H-terminated Si(111) (one H per surface Si atom), etch step (*Si)3Si(NH2) + HCl(g) → (*Si)2SiCl(NH2) + *SiH (HCl breaking the Si-Si back bond), simulation cell of 1.15 nm² by r²SCAN+rVV10 => Si-Cl distance at the transition state (a bond that the reaction forms) 3.03 Å, Si-H distance at the transition state (a bond that the reaction forms) 1.71 Å, chlorine–hydrogen separation in the transition state for the bond that breaks 1.93 Å, scissile Si–Si bond length in the transition-state geometry 2.73 Å, TS imaginary frequency (lower bound) 483 cm^-1